DFT results

1. NbAs(001) on TiSi2(001) [Fddd]: r²SCAN+rVV10 (remark: the work of separation and contact potential missed their lab checks) work of separation 2.45 J/m2, work function of the film minus that of the substrate 0.80 eV
2. P63/mmc NiSb(0001) on P3221 CaIr2P2(0001): r²SCAN+rVV10 (remark: this method failed a lab check: work of separation) work of separation 2.22 J/m2
3. Ni3Sn4(100) on Cu2ZnGeS4(001): r²SCAN+rVV10 (remark: this method failed a lab check: work of separation) work of separation 1.08 J/m2
4. NiSb(0001) on LaSn3(111): r²SCAN+rVV10 (remark: the work of separation and contact potential missed their lab checks) work of separation 1.63 J/m2
5. In(001) on Ga3PO7(11-20): r²SCAN+rVV10 (remark: this method failed a lab check: work of separation) work of separation 1.21 J/m2
6. TbNiSb(110) on Ba3P4(100): r²SCAN+rVV10 work of separation 1.08 J/m2, interface dipole potential 1.13 eV
7. Pnma LaLuO3(001) on Ia-3d Y3Al5O12(110): r²SCAN+rVV10 work of separation 2.34 J/m2, interface dipole potential -0.57 eV
8. HfSi2(010) on trigonal GeO2(10-11): r²SCAN+rVV10 (remark: this method failed a lab check: work of separation) work of separation 2.16 J/m2